Calculated properties

Crystal & Symmetry & Functional & Colour CIELAB (L*) & Colour CIELAB (a*) & Colour CIELAB (b*) & Colour CIELAB (C*) \\
\hline
chalcopyrite CdSnAs2 & - & r²SCAN+rVV10 & 68 & 4 & 5 & 7 \\
intermetallic Sm9Ga4 & I4/m & r²SCAN & 79 & 1 & 2 & 2 \\
intermetallic Sc5Pt4Cu & P4/mmm & r²SCAN & 75 & 4 & 32 & 32 \\
intermetallic La3Mg2Ga & Cmmm & r²SCAN & 82 & -2 & 2 & 3 \\
intermetallic LaMgRh2 & P4/mmm & r²SCAN & 79 & -1 & 6 & 7 \\
chromium hafnium nitride (CrHfN2) & R-3m & r²SCAN & 59 & -11 & 7 & 13 \\
intermetallic Ca2Pd5Zn12 & R-3m & r²SCAN & 88 & 0.00 & 8 & 8 \\
zirconium selenide (Zr2Se) & P4/nmm & r²SCAN & 75 & -1 & 4 & 4 \\
Sr2PtAg & Amm2 & r²SCAN & 72 & 8 & 1 & 8 \\
thulium copper silicide (TmCu2Si2) & I4/mmm & r²SCAN & 75 & 6 & 2 & 7 \\
YSc2RhIn3Ge2 & Amm2 & r²SCAN & 76 & 0.00 & -2 & 2 \\
intermetallic Y5RuRh4 & P4/mmm & r²SCAN & 72 & 5 & 10 & 12 \\
Sc6Ga2CO & P4/mmm & r²SCAN & 77 & -1 & 0.00 & 1 \\
SrC8 & Fddd & r²SCAN & 82 & 0.00 & 5 & 5 \\
niobium tin antimonide (Nb14SnSb) & Cmmm & r²SCAN & 81 & 1 & 4 & 5 \\
tantalum nickel silicide (Ta3Ni2Si) & Fd-3m & r²SCAN & 78 & 2 & 2 & 3 \\
intermetallic SrIr2 & P6_3/mmc & r²SCAN & 83 & 0.00 & 3 & 3 \\
intermetallic BaRh4Sn6 & I-42m & r²SCAN & 78 & -2 & 1 & 2 \\
strontium yttrium boride (SrYB12) & Fm-3m & r²SCAN & 52 & -7 & -13 & 14 \\
Sr4Mn3Ge3O15 & P6_3/m & r²SCAN+U & 40 & 2 & -5 & 5 \\
lutetium iridium hydride (LuIrH3) & Cmcm & r²SCAN & 74 & -2 & 11 & 11 \\
TiNbSnC & P63mc & r²SCAN & 73 & 1 & -5 & 5 \\
intermetallic YMg2Zn & Cmcm & r²SCAN & 90 & -6 & 8 & 10 \\
intermetallic YZr3 & P6_3/mmc & r²SCAN & 82 & 1 & 1 & 1 \\